According to LDA, aluminum orthotantalate in P1 (remark: doubtful: it includes the strain energy of another functional's geometry) has an E_f of -3.21 eV per atom.